We ran harmonic transition-state theory on r2SCAN+rVV10//rev-vdW-DF2 on the elementary step cyclo[C(CHCH)CCHCHCH]* → cyclo[C(CCH)CCHCHCH]* + H* on the Rh(211) surface (remark: the same calculation in rev-vdW-DF2 missed its lab check on barriers; the slab's lower magnetic state isn't used) and found that its log10 of the forward rate constant in s⁻¹ (200 °C) is 9.8, its log10 of the forward rate constant in s⁻¹ (300 °C) is 10.4, its log10 of the forward rate constant in s⁻¹ (400 °C) is 10.8 and its log10 of the backward rate constant in s⁻¹ (300 °C, per site at unit coverages) is 6.4.
We ran harmonic transition-state theory on optB88-vdW//rev-vdW-DF2 on the formation of C2H4* and H* from C2H5* on the Mo/N-terminated β-Mo2N(001) slab (remark: the same calculation in rev-vdW-DF2 missed its lab check on barriers) and found that its log10 of the forward rate constant in s⁻¹ (200 °C) is 8.9, its log10 of the forward rate constant in s⁻¹ (300 °C) is 9.6, its log10 of the forward rate constant in s⁻¹ (400 °C) is 10.1 and its log10 of the backward rate constant in s⁻¹ (300 °C, per site at unit coverages) is 5.7.
When the reaction Ti(CH3CH(CH2)CH3)(N(CH3)2)2Cl* → Ti(CH3C(CH2)CH3)(N(CH3)2)2Cl* + H* on Al-terminated γ-TiAl(110) is calculated with harmonic transition-state theory on optB88-vdW//rev-vdW-DF2 (remark: the same calculation in rev-vdW-DF2 missed its lab check on barriers; further bonds break past the saddle), the log10 of the forward rate constant in s⁻¹ (200 °C) is 1.2, the log10 of the forward rate constant in s⁻¹ (300 °C) is 3.3, the log10 of the forward rate constant in s⁻¹ (400 °C) is 4.8 and the log10 of the backward rate constant in s⁻¹ (300 °C, per site at unit coverages) is 3.3.
When the bond-breaking step that turns adsorbed AlClF2 into adsorbed AlF2 plus chlorine adatom on Al/Ir-terminated IrAl(110) is calculated with harmonic transition-state theory on optB88-vdW//rev-vdW-DF2 (remark: the same calculation in rev-vdW-DF2 missed its lab check on barriers; an earlier saddle may be higher), the log10 of the forward rate constant in s⁻¹ (200 °C) is 7.6, the log10 of the forward rate constant in s⁻¹ (300 °C) is 8.6, the log10 of the forward rate constant in s⁻¹ (400 °C) is 9.2, the log10 of the backward rate constant in s⁻¹ (300 °C, per site at unit coverages) is 9.6 and the log10 of the reaction probability per collision from the gas (300 °C) is 0.0.
We ran harmonic transition-state theory on RPBE//rev-vdW-DF2 on bond cleavage in CH2NH* yielding CHNH* + H* on ε-TaN(10-11) terminated by N atoms and found that its log10 of the forward rate constant in s⁻¹ (200 °C) is 7.3, its log10 of the forward rate constant in s⁻¹ (300 °C) is 8.3, its log10 of the forward rate constant in s⁻¹ (400 °C) is 9.0, its log10 of the backward rate constant in s⁻¹ (300 °C, per site at unit coverages) is 2.9 and its log10 of the reaction probability per collision from the gas (300 °C) is 0.0.
We ran harmonic transition-state theory on r2SCAN+rVV10//rev-vdW-DF2 on the bond-breaking step that turns adsorbed N(CH3)2 into adsorbed CH3NCH2 plus hydrogen adatom on Co/Si-terminated CoSi(100) (remark: the same calculation in rev-vdW-DF2 missed its lab check on barriers; the slab's lower magnetic state isn't used) and found that its log10 of the forward rate constant in s⁻¹ (200 °C) is 6.2, its log10 of the forward rate constant in s⁻¹ (300 °C) is 7.4, its log10 of the forward rate constant in s⁻¹ (400 °C) is 8.2 and its log10 of the backward rate constant in s⁻¹ (300 °C, per site at unit coverages) is 8.3.
We ran harmonic transition-state theory on optB88-vdW//rev-vdW-DF2 on dissociation of adsorbed CH2C(C)CH2 into CH2C(C)CH* and H* on Al-terminated RuAl(100) (remark: the same calculation in rev-vdW-DF2 missed its lab check on barriers) and found that its log10 of the forward rate constant in s⁻¹ (200 °C) is -5.7, its log10 of the forward rate constant in s⁻¹ (300 °C) is -2.4, its log10 of the forward rate constant in s⁻¹ (400 °C) is -0.1 and its log10 of the backward rate constant in s⁻¹ (300 °C, per site at unit coverages) is 9.1.
When Ir(PF3)3(ads) → Ir(PF3)2(ads) + PF3(ads) on IrSi(011) with Si termination, axes b < a < c is calculated with harmonic transition-state theory on RPBE//rev-vdW-DF2 (remark: the saddle has no imaginary mode on a rigid slab), the log10 of the forward rate constant in s⁻¹ (200 °C) is 4.6, the log10 of the forward rate constant in s⁻¹ (300 °C) is 6.0, the log10 of the forward rate constant in s⁻¹ (400 °C) is 7.0 and the log10 of the backward rate constant in s⁻¹ (300 °C, per site at unit coverages) is 3.5.
When the reaction N(CH3)2* + N2H4* → HN(CH3)2* + NH2NH* on Hf/N-terminated HfN(100) is calculated with harmonic transition-state theory on r2SCAN+rVV10//rev-vdW-DF2 (remark: the same calculation in rev-vdW-DF2 missed its lab check on barriers; the program warned about an electronic state; a lower minimum lies just before the saddle), the log10 of the forward rate constant in s⁻¹ (200 °C, per site at unit coverages) is 13.0, the log10 of the forward rate constant in s⁻¹ (300 °C, per site at unit coverages) is 13.1 and the log10 of the forward rate constant in s⁻¹ (400 °C, per site at unit coverages) is 13.1.
When the dissociation of adsorbed HCOOH into adsorbed CHOH and O on Cl-precovered Mo(110) (5.3 Cl atoms per nm²) (simulation cell of 1.12 nm² in the surface plane) is calculated with harmonic transition-state theory on r2SCAN+rVV10//rev-vdW-DF2 (remark: the same calculation in rev-vdW-DF2 missed its lab check on clean surfaces' barriers; the layer rearranges into a higher form than its reference, and a lower one may exist; the barrier may be too high, as the path starts above the reactants' lowest state), the log10 of the forward rate constant in s⁻¹ (200 °C) is 9.2, the log10 of the forward rate constant in s⁻¹ (300 °C) is 9.9 and the log10 of the forward rate constant in s⁻¹ (400 °C) is 10.4.
When the reaction Ru(C2H5)Cp(CO)2* → Ru(C2H4)Cp(CO)2* + H* on Ru(0001) precovered with 10.1 O per nm² (simulation cell of 1.59 nm² in the surface plane) is calculated with harmonic transition-state theory on r2SCAN+rVV10//rev-vdW-DF2 (remark: the same calculation in rev-vdW-DF2 missed its lab check on clean surfaces' barriers; may be too fast, as any rise to the separated fragments isn't counted), the log10 of the forward rate constant in s⁻¹ (200 °C) is 4.1, the log10 of the forward rate constant in s⁻¹ (300 °C) is 6.0 and the log10 of the forward rate constant in s⁻¹ (400 °C) is 7.3.
We ran harmonic transition-state theory on r2SCAN+rVV10//rev-vdW-DF2 on the reaction OH* → H* + O* on Ni(111) (remark: the same calculation in rev-vdW-DF2 missed its lab check on barriers) and found that its log10 of the forward rate constant in s⁻¹ (200 °C) is 1.5, its log10 of the forward rate constant in s⁻¹ (300 °C) is 3.6, its log10 of the forward rate constant in s⁻¹ (400 °C) is 5.0 and its log10 of the backward rate constant in s⁻¹ (300 °C, per site at unit coverages) is 2.9.
When the elementary step cyclo[C(CHCH3)CCHCHCH]_ads → cyclo[C(CHCH3)CCCHCH]_ads + H_ads at the Si-terminated NiSi2(111) surface is calculated with harmonic transition-state theory on r2SCAN+rVV10//rev-vdW-DF2 (remark: the same calculation in rev-vdW-DF2 missed its lab check on barriers), the log10 of the forward rate constant in s⁻¹ (200 °C) is -1.5, the log10 of the forward rate constant in s⁻¹ (300 °C) is 1.1, the log10 of the forward rate constant in s⁻¹ (400 °C) is 2.9 and the log10 of the backward rate constant in s⁻¹ (300 °C, per site at unit coverages) is 3.2.
When surface decomposition of Co(CH2CHCH2)* to Co* + CH2CHCH2* over Co(0001) is calculated with harmonic transition-state theory on RPBE//rev-vdW-DF2 (remark: no saddle, as the path falls straight to the products), the log10 of the forward rate constant in s⁻¹ (200 °C) is 6.6, the log10 of the forward rate constant in s⁻¹ (300 °C) is 7.6, the log10 of the forward rate constant in s⁻¹ (400 °C) is 8.2 and the log10 of the backward rate constant in s⁻¹ (300 °C, per site at unit coverages) is 7.3.
We ran harmonic transition-state theory on r2SCAN+rVV10//rev-vdW-DF2 on CH3CHCHC_ads → CH2CHCHC_ads + H_ads on silicon-terminated TiSi2(111) with the C54 structure (remark: the same calculation in rev-vdW-DF2 missed its lab check on barriers; the surface itself rearranges) and found that its log10 of the forward rate constant in s⁻¹ (200 °C) is 0.2, its log10 of the forward rate constant in s⁻¹ (300 °C) is 2.4, its log10 of the forward rate constant in s⁻¹ (400 °C) is 4.0 and its log10 of the backward rate constant in s⁻¹ (300 °C, per site at unit coverages) is 3.6.
When dissociation of adsorbed Si2H6 into SiH3SiH2* and H* on Si-terminated Mo3Si(110) is calculated with harmonic transition-state theory on r2SCAN+rVV10//rev-vdW-DF2 (remark: the same calculation in rev-vdW-DF2 missed its lab check on barriers; an adsorbate has partly split; the barrier may be too low, as DFT didn't follow the whole path), the log10 of the forward rate constant in s⁻¹ (200 °C) is 10.3, the log10 of the forward rate constant in s⁻¹ (300 °C) is 11.0, the log10 of the forward rate constant in s⁻¹ (400 °C) is 11.5 and the log10 of the backward rate constant in s⁻¹ (300 °C, per site at unit coverages) is 7.2.
When the reaction CFO* → CF* + O* on Cu(111) is calculated with harmonic transition-state theory on rev-vdW-DF2 (remark: this method missed its lab check on barriers), the log10 of the forward rate constant in s⁻¹ (200 °C) is -10.2, the log10 of the forward rate constant in s⁻¹ (300 °C) is -6.3, the log10 of the forward rate constant in s⁻¹ (400 °C) is -3.6 and the log10 of the backward rate constant in s⁻¹ (300 °C, per site at unit coverages) is 5.8.
We ran harmonic transition-state theory on rev-vdW-DF2 on the reaction Ir(acac)* → Ir* + acac* on Ir(211) (acac: acetylacetonate) (remark: this method missed its lab check on barriers; the saddle is mainly another motion than the bond's breaking) and found that its log10 of the forward rate constant in s⁻¹ (200 °C) is 6.4, its log10 of the forward rate constant in s⁻¹ (300 °C) is 7.6, its log10 of the forward rate constant in s⁻¹ (400 °C) is 8.4 and its log10 of the backward rate constant in s⁻¹ (300 °C, per site at unit coverages) is 6.0.
When the reaction CH2NH* → CHNH* + H* on Si-terminated HfSi(210) (axes b < c < a) is calculated with harmonic transition-state theory on rev-vdW-DF2 (remark: this method missed its lab check on barriers), the log10 of the forward rate constant in s⁻¹ (200 °C) is 7.4, the log10 of the forward rate constant in s⁻¹ (300 °C) is 8.4, the log10 of the forward rate constant in s⁻¹ (400 °C) is 9.1, the log10 of the backward rate constant in s⁻¹ (300 °C, per site at unit coverages) is 9.0 and the log10 of the reaction probability per collision from the gas (300 °C) is 0.0.
When the reaction AlCl2* → AlCl* + Cl* on Al-terminated Al3Ti(110) is calculated with harmonic transition-state theory on r2SCAN+rVV10//rev-vdW-DF2 (remark: the same calculation in rev-vdW-DF2 missed its lab check on barriers), the log10 of the forward rate constant in s⁻¹ (200 °C) is 8.5, the log10 of the forward rate constant in s⁻¹ (300 °C) is 9.2, the log10 of the forward rate constant in s⁻¹ (400 °C) is 9.7 and the log10 of the backward rate constant in s⁻¹ (300 °C, per site at unit coverages) is 12.0.
When the reaction SiCl4* → SiCl3* + Cl* on Si-terminated tetragonal MoSi2(112) precovered with 12.1 O per nm² (1.24 nm² cell) is calculated with harmonic transition-state theory on optB88-vdW//rev-vdW-DF2 (remark: the same calculation in rev-vdW-DF2 missed its lab check on clean surfaces' barriers; the surface itself rearranges; the layer has a lower arrangement that the search missed; may include a further rebuilding of the surface), the log10 of the forward rate constant in s⁻¹ (200 °C) is -1.0, the log10 of the forward rate constant in s⁻¹ (300 °C) is 1.5 and the log10 of the forward rate constant in s⁻¹ (400 °C) is 3.2.
We ran harmonic transition-state theory on r2SCAN+rVV10//rev-vdW-DF2 on the bond scission of adsorbed CCCHCO that gives CHCC* and CO* on the Si-terminated (111) surface of CoSi2 (remark: the same calculation in rev-vdW-DF2 missed its lab check on barriers) and found that its log10 of the forward rate constant in s⁻¹ (200 °C) is 3.6, its log10 of the forward rate constant in s⁻¹ (300 °C) is 5.4, its log10 of the forward rate constant in s⁻¹ (400 °C) is 6.7 and its log10 of the backward rate constant in s⁻¹ (300 °C, per site at unit coverages) is 1.2.
We ran harmonic transition-state theory on r2SCAN+rVV10//rev-vdW-DF2 on SiH2Cl2* -> SiHCl2* + H* on PtSi(011) with Si termination, in the b < a < c setting (remark: the same calculation in rev-vdW-DF2 missed its lab check on barriers) and found that its log10 of the forward rate constant in s⁻¹ (200 °C) is 9.5, its log10 of the forward rate constant in s⁻¹ (300 °C) is 9.9, its log10 of the forward rate constant in s⁻¹ (400 °C) is 10.2, its log10 of the backward rate constant in s⁻¹ (300 °C, per site at unit coverages) is -3.3 and its log10 of the reaction probability per collision from the gas (300 °C) is -2.6.
We ran harmonic transition-state theory on optB88-vdW//rev-vdW-DF2 on the elementary step CH3NCH2* → CH3NCH* + H* on the Ru/Si-terminated (110) surface of RuSi in the CsCl structure type (remark: the same calculation in rev-vdW-DF2 missed its lab check on barriers) and found that its log10 of the forward rate constant in s⁻¹ (200 °C) is 7.8, its log10 of the forward rate constant in s⁻¹ (300 °C) is 8.9, its log10 of the forward rate constant in s⁻¹ (400 °C) is 9.6, its log10 of the backward rate constant in s⁻¹ (300 °C, per site at unit coverages) is 7.6 and its log10 of the reaction probability per collision from the gas (300 °C) is 0.0.